First-principles data

DFT (PBEsol) predicts that an Al_Ge center (site 2 of 4) in Sn3Ge4S3Se4 [No. 8] (1 in 12) has a unit cell dimension a of 6.945 Å, a unit-cell edge length b of 3.957 Å, a lattice constant c of 23.05 Å, a mean dopant–neighbour distance over the 6 closest atoms of 2.653 Å and a change in average atomic volume of -0.865 %.
mBEEF predicts that MgTaVO6 [No. 8] has a formation energy of -2.8 eV atom⁻¹.